First-principles data

According to r²SCAN+U, B$_4$Mn$_3$O$_{12}$Y (R3) (600 K) has a frequency below which heat is carried (50%) of 81 cm-1 and a frequency below which heat is carried (90%) of 264 cm-1.
At the r²SCAN+U level, Mn$_2$O$_5$V (C2/c) (300 K) shows a lattice thermal conductivity of 3.6 W/(m K), an isotopically pure lattice thermal conductivity of 3.6 W/(m K), a lattice thermal conductivity in 100 nm grains of 3.0 W/(m K), a lattice thermal diffusivity of 1.4 mm²/s, an isochoric heat capacity of 2.57 MJ/(m³ K) and a heat capacity weighted anharmonic linewidth percent of frequency of 3.4.
At the HSE06 + SOC level, conduction electrons in K$_2$O$_4$U (I4/mmm) shows a Seebeck coefficient at 300 K (doping 1e+18 per cm³) of -622 μV/K, a Seebeck coefficient at 300 K (doping 1e+19 per cm³) of -424 μV/K, a Seebeck coefficient at 300 K (doping 1e+20 per cm³) of -225 μV/K and a Seebeck coefficient at 300 K (doping 1e+21 per cm³) of -55 μV/K.
According to r²SCAN+rVV10, tetragonal AuBr$_3$Cs perovskite (I4/mmm) (remark: without LO-TO splitting) has a top optical phonon of 235 cm-1.
According to r²SCAN + SOC, electrons in AcBr3 (P63/m) has a highest power factor over relaxation time (300 K) of 3.5 ×10¹⁰ W/(m K² s), a highest power factor over relaxation time (600 K) of 8.8 ×10¹⁰ W/(m K² s) and a highest power factor over relaxation time (900 K) of 15 ×10¹⁰ W/(m K² s).
At the r²SCAN+U and HSE06 level, NiO$_6$PdPt$_2$ (Cmmm) shows a static permittivity of 10.8.
According to r²SCAN+U, AgCoO$_4$P (P$\bar{1}$) (300 K) has a lattice thermal conductivity (a) of 1.1 W/(m K), a lattice thermal conductivity (b) of 1.2 W/(m K) and a lattice thermal conductivity (c) of 1.1 W/(m K).
According to r2SCAN, GeRuS (Pmn2$_1$) (300 K) has a lattice thermal conductivity within one 100 nm grain (a) of 15 W/(m K), a lattice thermal conductivity within one 100 nm grain (b) of 9.1 W/(m K) and a lattice thermal conductivity within one 100 nm grain (c) of 9.2 W/(m K).